Calculated properties

Hg2S4SeZn3 (Imm2), (010) face, slab thickness = 7.9 Å by GGA-PBEsol → γ_surf 0.35 J/m²